| crystal | space group | functional | ⁷⁵As nuclear quadrupole resonance (NQR) frequency [MHz] |
|---|---|---|---|
| HgAs2Br4 | P-1 | r²SCAN+D4 | 150.4 |
| RhAsTe | P213, no. 198 | r²SCAN+D4 | 69.5 |